DFT results

wurtzite GaN, complex formed by a Fe dopant on a Ga site and a F dopant on a N site, charge +2, spin 5/2, about Cs symmetry, nucleus: Ga with 4 N at 1.93 to 1.96 Å, 3.2 Å from the atom with the most spin, mean of 2 alike, the lower in isotropic coupling's size of 2 such by PBEsol on HSE06 geometries (remark: the isotropic part lacks core polarization) → A_iso(⁶⁹Ga) 10.8 MHz, anisotropic part (A∥ − a_iso)/2 of the ⁶⁹Ga hyperfine interaction 1.65 MHz